Computed values

## Ag1 Au1 Ba1 Ge1 S4 (space group C2, no. 5)
r2SCAN+rVV10 results
u_rms(S) along a at 298 K: 0.111 Å
b-axis RMS displacement of S at 298 K: 0.127 Å
298 K rms displacement ⟨u_c²⟩^(1/2) of sulfur atoms: 0.113 Å

## Mn1 Se5 Zn4 (space group Cm, no. 8)
DFT-r2SCAN results
u_rms(Zn) along a at 298 K: 0.116 Å
b-axis RMS displacement of Zn at 298 K: 0.116 Å
298 K rms displacement ⟨u_c²⟩^(1/2) of zinc atoms: 0.116 Å
u_rms(Mn) along a at 298 K: 0.116 Å
b-axis RMS displacement of Mn at 298 K: 0.125 Å
298 K rms displacement ⟨u_c²⟩^(1/2) of manganese atoms: 0.116 Å